Computed values

According to r²SCAN+rVV10 with HSE06 band edges, fluorine at an interstitial site (F$_{i}$) in α-GeTe (remark: a lower state may be missing; a charge may not be stable; a further charge may be stable; this method missed its lab check) has a most positive thermodynamically stable charge state of 1 e and a lowest stable defect charge state of -1 e.
According to r2SCAN meta-GGA, pyrite-type AuSb$_2$ (at the r2SCAN equilibrium geometry) has a G/A (ballistic) across (001) of 0.479 ×10¹⁵ S/m², a G/A (ballistic) across (110) of 0.436 ×10¹⁵ S/m² and a G/A (ballistic) across (111) of 0.441 ×10¹⁵ S/m².
According to RPBE//rev-vdW-DF2, the dissociation of adsorbed SiCl$_3$F into adsorbed SiCl$_2$F and Cl on Mo/Si-terminated tetragonal MoSi$_2$(110) (remark: not checked against measurements) has a ΔE$_r$ (each adsorbed species calculated separately) of -0.41 eV.
At the detailed balance with unit sticking on r²SCAN+rVV10//rev-vdW-DF2 level, AlHI$_2$* on Al/Rh-terminated RhAl(110) (remark: the same calculation in rev-vdW-DF2 missed its lab check on binding energies; a bond is so stretched that an adsorbate may be little more than its pieces; some starts fell apart, so it may be short-lived) shows a log10(k$_{des}$/s⁻¹) at 200 °C of -19.0, a log10(k$_{des}$/s⁻¹) at 300 °C of -12.8 and a log10(k$_{des}$/s⁻¹) at 400 °C of -8.4.
According to PBEsol (partly with r²SCAN force constants) + T-matrix and Boltzmann transport, substitutional nitrogen on the oxygen site (NO) in sapphire (Al$_2$O$_3$) (q = +5, N relaxed off-site to a vacancy–interstitial-like geometry, no electron–phonon scattering, defect density 1e20 cm⁻³, isotropic average) (remark: the same calculation in r2SCAN missed its lab check on dopants that give free carriers) has a lattice thermal conductivity at 300 K with defect scattering from the mass difference only of 36.4 W/m·K.
At the HSE06 hybrid DFT level, HfO$_2$ in the polar orthorhombic Pca2_1 structure with La replacing 6.25% of the cations and O vacancies on 1.56% (compensating) and 3.12% (uncompensated) of the O sites (0 GPa, Hf$_{30}$La$_2$O$_{61}$ quasirandom supercell, single configuration) (remark: not checked against measurements) shows a calculated band gap E$_g$ (counting any defect levels) of 1.30 eV.
According to r²SCAN+rVV10, one antimony atom on an unsupported 1T-phase PtS$_2$ monolayer with one sulfur vacancy on the upper side (TS for passing through the sheet) has a total magnetic moment of 1 μB.
According to ωB97M-V without VV10//ωB97X-D3(BJ), gaseous Fe(CO)3(SMe2) (name: tricarbonyl(dimethyl sulfide)iron) (remark: a ground state's spin is unsure) has an electric dipole moment of 5.91 D.
According to r²SCAN with HSE06 band edges + a polaron self-interaction correction, substitutional gallium on the zirconium site (GaZr) in zircon (ZrSiO$_4$) (remark: a charge may not be stable; the host's gap may be too narrow; the carriers probably lie mostly on the host's atoms; this method missed its lab check) has a trap level E$_t$ − E$_v$ (-/0) of 1.16 eV and a trap depth E$_c$ − E$_t$ (-/0) of 5.29 eV.
At the r2SCAN meta-GGA level, cleavage on the (111) plane of Ru (Fm-3m) (remark: this method missed its lab check; leaves out plastic flow and lattice trapping) shows an ideally brittle (Griffith) mode I toughness, minimised over crack front orientation of 1.65 MPa m^0.5 and a mode I critical stress intensity factor from the Griffith criterion, maximized over crack-front directions of 1.67 MPa m^0.5.
At the ωB97M-V//ωB97X-D3(BJ) level, the gas-phase ionizing electron–SiCl$_2$(NiPr$_2$) collision yielding SiCl$_2$ + NiPr$_2$⁺ + 2e (fragment ion rearranged) (remark: not checked against measurements) shows a minimum energy thermochemically required for the reaction at 0 K of 7.14 eV.
According to r²SCAN+rVV10, wurtzite GaN with In on 16.7% of the cation sites ((0001) film at +1% biaxial strain, one quasi-random Ga40In8N48 cell, single domain) has a clamped-ion term e33^(0) of -0.82 C/m2, an ionic contribution to the piezoelectric coefficient e33 of 1.84 C/m2 and a clamped-ion elastic stiffness C33 of 417 GPa.
At the HSE06 hybrid DFT level, a dangling Ge orbital (three Ge back-bond partners) close to the boundary between a nitrided GeO$_2$ dielectric and (001)-oriented Ge (0.9 Å into the Ge from interface 2, total charge 0, reaction: Ge• + H2 → Ge-H + H) (remark: one path at one site in one model; the released atom ends up bonded, not free; not checked against measurements) shows an IS energy referenced to the separated reactants, neutral dangling bond and gas-phase H$_2$ of 0.07 eV, a TS energy referenced to the separated reactants, neutral dangling bond and gas-phase H$_2$ of 1.71 eV, a FS energy referenced to the separated reactants, neutral dangling bond and gas-phase H$_2$ of 0.92 eV and a reaction energy from isolated reactants to isolated products of 1.65 eV.
At the r²SCAN+rVV10 level, the reaction HfCl4 → HfCl3* + Cl* at a full inhibitor layer of aniline (bound by aniline + OH* → C6H6N* + H2O; 4.2 per nm²) on amorphous HfO2 with 6.7 OH per nm² (1.19 nm² cell) (remark: an unconfirmed saddle; one patch of a glass that a learned potential made; other bonds change too) shows a net Bader charge of the reacting O atom at the TS of -1.40 e and a net Bader charge of the reacting Cl atom at the TS of -0.70 e.
At the PW6B95-D3(BJ)//ωB97X-D3(BJ) level, the gas-phase insertion HfI4 + SiCl2 → Hf(SiCl2I)I3 (remark: the same calculation in ωB97M-V missed its lab check on transition metals' reaction enthalpies; the bond is only partly broken in the product) shows an enthalpy of reaction at 298 K of -66.7 kJ/mol.
At the r2SCAN meta-GGA level, an O atom (of a hydroxyl; neighbours Zn at 2.04 Å (which has 4 O), Zn at 2.18 Å (5 O), In at 2.24 Å (5 O); H at 0.968 Å; 0.97 Å from the defect) at interstitial H (charge -1; as a hydroxyl; nearest metals Zn at 2.5 Å, In at 2.7 Å, Zn at 2.7 Å, Ga at 3.0 Å and Zn at 3.2 Å) in InGaZnO$_4$ (amorphous, low density, 5.24 g/cm³) (remark: not checked against measurements; a learned potential made the glass; metals trap two of the electrons, and in HSE06 such forms are almost never as stable as charge +1; includes a lasting rearrangement of the glass; without the cell's charged background, about 0.2 eV higher per unit of positive charge; with the core hole its sign may differ) shows an initial-state ΔBE(O 1s) vs. the O mean in the defect-free film of 0.69 eV and a ΔE$_B$(O 1s, initial state) with respect to the same site in the defect-free cell of 0.87 eV.